DFT results

ordered Ga0.5Al0.5Bi (No. 160)
functional: DFT (PBEsol)
E_f: 0.1 eV atom⁻¹

C40 vanadium disilicide
functional: mBEEF
E_f: -0.4 eV atom⁻¹
expt.: formation enthalpy -30 kcal/mol (298 K)